Calculated properties

We ran r2SCAN0 on Cs4Au2AsSb (space group Amm2) and found that its calculated Eg is 2.38 eV. When RuPd3Ir2Si3 (space group Amm2) is calculated with HSE12s+SOC, the calculated Eg is 0.00 eV. When Sc6MgZnN2 (space group R32) is calculated with GGA-PBEsol, the calculated Eg is 0.00 eV. When CrMg6 (space group Fm-3m) is calculated with HSE (remark: not the ground state), the calculated Eg is 0.00 eV. When CdB2C8N8 (space group P-3m1) is calculated with DD-r2SCANH, the calculated Eg is 9.72 eV. We ran HSEsol on SrCo2Ga2 (space group Fddd) and found that its calculated Eg is 0.27 eV. When zinc(II) sulfide (ZnS) (space group P3m1) is calculated with DFT-LDA, the calculated Eg is 2.10 eV. When ZnS (zinc blende, F-43m) is measured, the band gap is 3.68 eV (direct, bulk). We ran HSEsol on La2Au4Zn2AlGa (space group C222) and found that its calculated Eg is 0.00 eV. We ran optB88-vdW on selenium(IV) oxide (SeO2) (space group P42/mnm) and found that its calculated Eg is 0.00 eV. We ran MS-B86bl on Sr2Co3Ag4 (space group Fmmm) (remark: not the ground state) and found that its calculated Eg is 0.00 eV. We ran GLLB-SC on C6H11NO5 (space group P1) and found that its calculated Eg is 7.67 eV. We ran DD-r2SCANH on C5H11NO5 (space group Cc) (at 6 GPa) and found that its calculated Eg is 9.01 eV. When AuTlI4 (space group C2/m) (at 0.5 GPa) is calculated with HSE, the calculated Eg is 1.12 eV. When Ti2NiCd5 (space group I4/mmm) is calculated with HSE, the calculated Eg is 0.00 eV. We ran HISS on NiPt (space group P2/m) (+2% uniaxial strain along [001]) and found that its calculated Eg is 0.00 eV. Measurements on unstrained Pt0.5Ni0.5 (alloy, disordered fcc, Fm-3m) find a band gap of 0 eV (a metal, no gap). When GaAl5As4Sb2 (space group P3m1) (sheared by +3.6% between the [0001] and [1-100] axes) is calculated with HSE, the calculated Eg is 0.57 eV. When Pd2Al3 (space group P63/mmc) is calculated with GGA-PBEsol, the calculated Eg is 0.00 eV. When C6H8N2O2Se (space group P21/c) is calculated with HISS, the calculated Eg is 4.26 eV. When Tl2SeCl4Br2 (space group I4/mmm) (+1.5% biaxial strain in the (001) plane) is calculated with HSE, the calculated Eg is 2.87 eV. We ran MS-PBEl on SrMg2Ag2 (space group I4/mmm) and found that its calculated Eg is 0.00 eV. When rutile nickel difluoride is calculated with PBEsol+SOC, the calculated Eg is 1.07 eV. As measured, it has a band gap of 9.0 eV. When Ta2Co3NiSi6 (space group R3m) (under 6 GPa pressure) is calculated with r²SCAN, the calculated Eg is 0.00 eV. When ZnMn2TiO6 (space group R3) (+1.5% (0001) biaxial strain) is calculated with HSE, the calculated Eg is 2.61 eV. When Zr2FeIr2CoAl2 (space group P-4m2) is calculated with HSE, the calculated Eg is 0.00 eV.